Computed values

Crystal; Space group; System; Theory; Remark; Result
monoclinic HfO2; -; complex of a Cu interstitial defect and a Sc atom occupying a Hf lattice site, charge -2, atom: Cu with 4 O at 1.94 to 2.43 Å, 1 Sc at 2.55 Å and 4 Hf at 2.55 to 2.84 Å, part of the defect; HSE06 ΔSCF on r2SCAN geometries; such values missed their lab check, which had only other elements; Cu 2p XPS chemical shift vs. Cu on the Hf site (q = -3) 2.05 eV
α-Al2O3; -; complex of a Cu interstitial defect and a La atom occupying an Al lattice site, charge +1, atom: Cu with 6 O at 2.02 to 2.12 Å and 2 Al at 2.17 to 2.26 Å, part of the defect; r2SCAN ΔSCF; such values missed their lab check, which had only other elements; "Cu 2p XPS chemical shift vs. Cu on the Al site (q = -2) 2.71 eV; initial-state contribution to the Cu 2p core-level shift relative to substitutional Cu on the Al site in charge state -2 2.64 eV; final-state contribution to the Cu 2p core-level shift relative to Cu on the Al site in charge state -2 0.07 eV"
zinc-blende GaAs; F-43m; Cu on Ga's site next to N on As's site, charge -2, atom: Cu with 1 N at 2.10 Å and 3 As at 2.46 to 2.47 Å, part of the defect; r2SCAN ΔSCF; "such values missed their lab check, which had only other elements; one k-point can split like atoms by about 0.3 eV"; "Cu 2p XPS chemical shift vs. Cu on the Ga site (q = -2) -0.27 eV; initial-state contribution to the Cu 2p core-level shift relative to substitutional Cu on the Ga site in charge state -2 -0.47 eV; final-state contribution to the Cu 2p core-level shift relative to Cu on the Ga site in charge state -2 0.20 eV"
alpha-quartz SiO2; P3221; complex of a Cu interstitial defect and a Hf atom occupying a Si lattice site, charge +1, atom: Cu with 4 O at 2.05 to 2.14 Å, part of the defect; r2SCAN ΔSCF; such values missed their lab check, which had only other elements; "Cu 2p core-level binding energy shift relative to interstitial Cu in charge state +1 -0.31 eV; initial-state Cu 2p binding-energy shift with respect to the Cu interstitial with charge +1 -0.23 eV; core-hole screening contribution to the Cu 2p binding-energy shift with respect to the copper interstitial with charge +1 -0.08 eV"